r2SCAN gives ZrMo2O8 in Pmn21 a root-mean-square displacement of Zr along one axis at 0 K of 0.036 angstrom, a root-mean-square displacement of Mo along one axis at 0 K of 0.038 angstrom and a root-mean-square displacement of O along one axis at 0 K of 0.071 angstrom. r2SCAN+rVV10 predicts that Mg2Cd3Se5 in I-4m2, no. 119 has a root-mean-square displacement of Mg along one axis at 0 K of 0.061 angstrom, a root-mean-square displacement of Cd along one axis at 0 K of 0.047 angstrom and a root-mean-square displacement of Se along one axis at 0 K of 0.046 angstrom.